| Formula | Space group | System | Functional | Remark | Result |
|---|---|---|---|---|---|
| Ga2O3 in the amorphous phase | - | O atom (neighbours Ga at 1.81 Å (which has 4 O), Ga at 1.82 Å (4 O), Ga at 1.92 Å (3 O); 3.01 Å from the defect) at an O vacancy (charge 0; the missing O was bonded to 3 Ga; nearest metals Ga at 1.6 Å, Ga at 1.6 Å, Ga at 2.7 Å, Ga at 3.1 Å and Ga at 3.6 Å) | r2SCAN | not checked against measurements; a learned potential made the glass; with the core hole its sign may differ | initial-state O 1s binding-energy shift (relative to its element's mean in the defect-free film) -0.05 eV; initial-state O 1s binding-energy shift (relative to the same atom without the defect) -0.52 eV |
| Si0.5Ge0.5(100)-2×1 with 1 ML of Cl (one on every dimer atom) | - | surface Ge atom (bonded to 3 Si, and to N of the adsorbate; 2.1 Å below the adsorbate-free surface's top heavy atom) beside intact adsorbed pyridine, surface coverage 0.82 nm⁻² | PBEsol ΔSCF on r²SCAN+rVV10 geometries | one random arrangement of the alloy; a 3p hole stands in for the 3d one; a bond of the surface opens | core-level Ge 3d5/2 binding energy (from the vacuum level of the adsorbate-free surface, calibrated to one measured line) 35.65 eV; core-level Ge 3d5/2 binding-energy shift (relative to the substrate's own line) 0.69 eV |
| pristine Rh(111) slab | - | band of the in-plane vibration of H bonded to three Rh (the lower in wavenumber of 2 such; one mode per cell) at the reacting site before the step NMe2* + H* → HNMe2 (earlier: HNMe2 dissociates at a bond to H), supercell cross-section 1.0 nm² | PBEsol | not checked against measurements | infrared intensity (per cell, field normal to the surface) 0.0 km/mol |
| GaAl3P4 | P-43m, No. 215 | Er at the Ga position (ErGa), ordered alloy | HSE06 | - | only stable charge 0.00 e |
| a 5-atom In cluster on W(110), with half a layer of O in threefold hollows (2×1) | - | lowest flat-lying form | r²SCAN+rVV10 | the flat form isn't level | shortest In-In distance within the cluster 3.07 Å; shortest distance to a surface O atom 2.28 Å; net Bader charge on the cluster 1.61 e; net Hirshfeld spin moment on the cluster 0.0 μB; adhesion energy against the free cluster frozen in this shape (positive if bound) 8.64 eV |
| am-SiO2 with a surface F concentration of 4.1 at./nm² | - | C atom (bonded to 2 H, C and P) of intact adsorbed BuPO3H2, surface coverage 0.69 nm⁻² | r²SCAN+rVV10 | one small patch, and a learned potential made the glass; the surface is metastable, as it has a lower form | shortest bond length C-H 1.09 Å; longest bond length C-H 1.10 Å; bond length C-C 1.53 Å; bond length C-P 1.78 Å; height above the adsorbate-free surface's top heavy atom 0.0 Å |
| β-Si3N4 | - | B at the Si position paired with Al at the Si position (BSi–AlSi), charge -1, spin 1/2, about Cs symmetry, nucleus: Al with 4 N at 1.82 to 1.90 Å, part of the defect, 1.9 Å from the atom with the most spin | HSE06 | the isotropic part lacks core polarization | isotropic ²⁷Al hyperfine coupling a -25.5 MHz; axial ²⁷Al hyperfine coupling b (A∥ = a + 2b) -0.35 MHz |
| precursor complex in the gas-phase ligand metathesis of InF3 with SiCl(CH3)3 giving InClF2 and SiF(CH3)3 | - | 2S+1 = 1 | r²SCAN-D4//ωB97X-D3(BJ) | not checked against measurements | enthalpy at 298 K relative to the separated reactants -84.4 kJ/mol |
| one adsorbed iron atom at a step with a triangular microfacet (B type) on the (111) surface of copper | - | - | transition-state theory on r²SCAN+rVV10 | this method missed its lab check on barriers; the prefactor is assumed, and may be tenfold off | rate per path of descending the step by exchange (25 °C) 4.3e+09 s⁻¹; rate per path of descending the step by exchange (100 °C) 1.5e+10 s⁻¹; rate per path of descending the step by exchange (250 °C) 6.1e+10 s⁻¹ |
| reaction SiH2I2* → SiHI2* + H* on Si-terminated C54-TiSi2(111) precovered with 3.9 (Cp) per nm² | - | cell cross-section 1.82 nm^2 | rev-vdW-DF2 | this method missed its lab check on clean surfaces' barriers; an adsorbed state may be short-lived; it may split as it lands; the layer has a lower arrangement that the search missed; the layer rearranges into a higher form than its reference, and a lower one may exist; only an estimate, as no saddle converged | activation barrier from the adsorbed reactant 1.08 eV |
| zinc-blende ZnS | - | Al at the Zn position paired with Ag at the Zn position (AlZn–AgZn), charge 0, atom: Ag with 4 S at 2.48 to 2.51 Å, part of the defect | r2SCAN | - | Bader charge of Ag (ground state) 0.38 e |
| HfSiO4 | I4_1/amd, No. 141 | Mn at the Hf position (MnHf), charge -2, spin 5/2, about D2d symmetry, nucleus: Si with 4 O at 1.60 to 1.64 Å, 3.61 Å from the atom with the most spin, mean of 4 alike | r²SCAN on HSE06 geometries | - | net spin on the atom (in its Voronoi cell) 0.004 electrons |